We ran DD-PBE0 on HSE06 geometries on C on Al's site in alpha-Al2O3 in R-3c (charge +2, spin 1/2, about C1 symmetry, nucleus: Al with 6 O at 1.85 to 1.97 Å, 3.36 Å from the atom with the most spin) (remark: the isotropic part lacks core polarization) and found that its ²⁷Al Fermi contact coupling A<sub>iso</sub> is -4.85 MHz and its axial hyperfine coupling constant b of ²⁷Al with A∥ = a + 2b is 0.46 MHz.